| Compound | Symmetry | Case | Functional | Remark | Result |
|---|---|---|---|---|---|
| β-AgVO₃ | No. 8 | Fe_{V} center, site 2a at 0.42 0 0.64 | r²SCAN with HSE06 band edges | further charges may be stable | number of unpaired electrons in the 0 charge state 3; number of unpaired electrons in the -1 charge state 4; number of unpaired electrons in the -2 charge state 5 |
| cesium thulium sulfide CsTmS₂ | No. 166 | Cs_{Tm} center | DD-RSH-CAM | further charges may be stable; 4f levels left out | E(1−/2−) - E_VBM 1.22 eV; E_CBM - E(1−/2−) 2.46 eV |
| calcium tantalum oxide Ca₄Ta₂O₉ | No. 14 | Ti_{Ta} center, site 4e at 0.33 0.51 0.16 | r²SCAN with HSE06 band edges | - | E(2+/1+) - E_VBM 0.92 eV; E_CBM - E(2+/1+) 4.66 eV; E(1+/1−) - E_VBM 1.29 eV; E_CBM - E(1+/1−) 4.29 eV; E(1−/2−) - E_VBM 5.32 eV; E_CBM - E(1−/2−) 0.26 eV |
| δ-SrSiO₃ | - | La_{Sr} center, site 2i at 0.24 0.25 1.0 | r²SCAN with HSE06 band edges | further charges may be stable | number of unpaired electrons in the +1 charge state 0.00; number of unpaired electrons in the 0 charge state 1 |
| ZnP₂S₆ | No. 15 | Li_{Zn} center | r²SCAN with HSE06 band edges | further charges may be stable | ZPL energy for electron capture by the 0 charge state 2.38 eV; relaxation energy for electron capture in charge state 0 0.68 eV; mean phonon energy ħω for electron capture at q = 0 37 meV; lower bound on the Huang–Rhys factor S for electron capture in charge state 0 18.5; classical ΔEb for nonradiative electron capture at charge 0 1.07 eV; luminescence band maximum for radiative capture of an electron by the defect with charge 0 1.70 eV |
| hexagonal Rb₃Sb | - | Ba_{Rb} center, site 4f at 1/3 2/3 0.58 | r²SCAN+rVV10 with HSE06 band edges | - | E(1+/0) - E_VBM 0.63 eV; E_CBM - E(1+/0) 0.02 eV |
| glaserite K₃Na(SO₄)₂ | - | (112̄0) surface plane, terminated by 2 O, with K₃NaS₂O₄ beneath, from the bulk band edges | DFT-HSE06 | - | ionisation energy 7.71 eV |
| CuAlTeSe | No. 9 | N_{Te} center | DFT-HSE06 | - | E(0/1−) - E_VBM 0.07 eV; E_CBM - E(0/1−) 2.09 eV |
| iron cobalt germanide Fe₅CoGe₆ | No. 10 | (010) surface plane, Fe₅CoGe₂-terminated, with 4 Ge beneath | DFT-r2SCAN | - | E_vac − EF 4.98 eV |
| delafossite LaCuO₂ | No. 166 | V_{O} center | DD-RSH-CAM | further charges may be stable | E(2+/1+) - E_VBM 1.79 eV; E_CBM - E(2+/1+) 2.98 eV; E(1+/0) - E_VBM 2.35 eV; E_CBM - E(1+/0) 2.42 eV |
| zirconium iron antimonide Zr₆FeSb₂ | No. 189 | V_{Sb}⁰ center, Sb-rich | DFT-r2SCAN | - | unrelaxed E_form 4.58 eV; ΔM_tot 0.4 μB |
| silver cadmium tin telluride Ag₂CdSnTe₄ | No. 121 | (110) surface plane, Ag₂Te₂-terminated, with CdSnTe₂ beneath, from the bulk band edges | r²SCAN+rVV10 | - | ionisation energy 5.51 eV |
| tetragonal PbTiO₃ | - | Tiᵢ center | DD-RSH-CAM | - | E(4+/3+) - E_VBM 1.69 eV; E_CBM - E(4+/3+) 2.16 eV |
| In₄GeSb₂Te | No. 121 | (101) surface plane, terminated by a half-occupied layer of Te, with In beneath, from the bulk band edges | r²SCAN+rVV10 | - | electron affinity 4.80 eV |
| strontium beryllium nitride SrBe₂N₂ | No. 140 | O_{N} center | r²SCAN with HSE06 band edges | - | E(1+/0) - E_VBM 3.02 eV; E_CBM - E(1+/0) 0.04 eV |
| corundum (Al₂O₃) | - | Oᵢ center | DFT-HSE06 | - | metastable E(0/1−) - E_VBM 4.68 eV; metastable E_CBM - E(0/1−) 3.42 eV; metastable E(1−/2−) - E_VBM 3.84 eV; metastable E_CBM - E(1−/2−) 4.27 eV |